| Crystal | Symmetry | Case | Method | Remark | Result | measured |
|---|---|---|---|---|---|---|
| Hf$_{3}$ZrO$_{8}$ | P$\bar{4}$m2, tetragonal | +1.2% biaxial strain in the (001) plane | PBE0@PBE | - | calculated energy gap 6.89 eV | - |
| hcp copper | P6$_{3}$/mmc, hexagonal | started as P-3m1 | DFT (PBEsol) | doubtful: it includes the strain energy of another functional's geometry | structural energy difference ΔE relative to the hcp phase 0.040 meV per atom | - |
| KLaSn$_{2}$O$_{6}$ | P4/mmm, tetragonal | +2.25% shear strain between [110] and [001] | optB86b-vdW | - | calculated energy gap 1.63 eV | - |
| AsI3 | R-3 | - | PBE0 | - | calculated energy gap 3.50 eV | band gap = 2.54 eV (single crystal, linear extrapolation to 0 K) |
| W$_{2}$MoO$_{9}$ | Cmmm, orthorhombic | - | DFT (PBEsol) | doubtful: the gap is so narrow that the bands may be inverted | reciprocal of the direction-averaged inverse hole effective mass 1.867 m_0 | - |
| Mg$_{2}$SnGeN$_{4}$ | Pc, monoclinic | -1% biaxial strain in the (001) plane | DFT (PBEsol) | - | conduction-band effective mass 0.20 m_0 | - |
| LiCuBr$_{2}$ | - | sheet, -0.5% uniaxial strain in its plane, at right angles to a shortest lattice vector | DFT (PBE) | doubtful | transverse in-plane strain ε$_{trans}$ 0.031 % | - |
| Sr$_{2}$HfTiO$_{6}$ | P4/mmm, tetragonal | +1.5% uniaxial strain along [110] | PET-MAD-S 1.6 (machine-learned potential) | - | E$_{strain}$ 2.651 meV per atom; uniaxial stress σ (positive in tension) 4.305 GPa | - |
| BaZrO$_{2}$Cl$_{2}$ | P4mm, tetragonal | - | DFT (PBE) | - | reciprocal of the direction-averaged inverse hole effective mass 1.508 m_0 | - |
| TiNbAl4 | Amm2 | - | PBEsol+SOC | - | density of states within about 0.2 eV of the Fermi energy 0.635 states/eV per atom | - |
| VNbO$_{4}$ | Pmma, orthorhombic | spins alternating (010) planes | DFT (PBEsol) | - | density of states within about 0.4 eV of the Fermi energy 0.423 states/eV per atom; highest spin moment of any atom 0.478 μB; energy relative to the ferromagnetically initialized configuration 52.97 meV per V atom | - |
| Hf$_{2}$CSi | R$\bar{3}$m, rhombohedral | at 2 GPa | MACE-MPA-0 (machine-learned potential) | - | volume per atom 15.4 Å³ per atom | - |
| VSnSe$_{4}$ | - | sheet, +0.5% uniaxial strain in its plane, at right angles to a shortest lattice vector | DFT (PBEsol) | - | density of states within about 0.2 eV of the Fermi energy 0.470 states/eV per atom; E$_{strain}$ 0.143 meV per atom; uniaxial stress (tension positive) 0.320 N/m | - |
| Na$_{2}$InScO$_{4}$ | P$\bar{3}$m1, trigonal | on the lattice of Cu2InScO4 | DFT (PBEsol) | - | average distance from each atom to its closest neighbor 1.966 Å; average Na-site bond length (2 nearest neighbors) 1.921 Å | - |
| In5P4Sb | R3m | -3% biaxial strain in the (0001) plane | PET-OMat-S (machine-learned potential) | - | E$_{strain}$ 17.51 meV per atom; avg. in-plane stress (+ = tension) -3.402 GPa | - |
| alpha-manganese sulfide | - | on the lattice of MgS | DFT (PBE) | - | density of states within about 0.2 eV of the Fermi energy 0.446 states/eV per atom; mean carrier speed at the Fermi energy 4.689 10⁵ m/s; degree of spin polarisation around E$_{F}$ 15.57 %; highest spin moment of any atom 4.277 μB | unstrained MnS (α, Fm-3m): ordered moment = 5 μB (for Mn, 4.2 K) |